First-principles data

Task: estimate the rev-vdW-DF2 result for CH2C(O)CHC(CH)O adsorbed on the Mo(111) surface.
Answer: closest C(ads)–Mo(surf) contact 2.23 Å, closest O(ads)–Mo(surf) contact 2.01 Å, longest C–C bond in the adsorbed species 1.48 Å and internal C-O bond length of the adsorbate 1.33 Å